Calculated properties

* amorphous InGaZnO₄ with a low mass density of 5.53 g cm⁻³, O atom (bonded to 3 In and 1 Zn; 3.16 Å from the defect) at interstitial H (charge -1; as a hydroxyl; nearest metals Zn at 2.3 Å, In at 2.5 Å, In at 2.6 Å, In at 3.0 Å and Ga at 3.5 Å): HSE06 on r²SCAN geometries (remark: such values missed their lab check; a learned potential made the glass; metals trap two of the electrons, and in HSE06 such forms are almost never as stable as charge +1; includes a lasting rearrangement of the glass) ¹⁷O quadrupolar coupling constant C_Q 1.98 MHz